[DD-r2SCAN] monoclinic HfO2, Zr_{Hf}, net spin 0 μB at charge 0 and 1 μB at charge -1 (remark: the host also self-traps holes; such values missed their lab check): free-to-bound emission linewidth at 0 K (hole capture in charge state -1) = 0.55 eV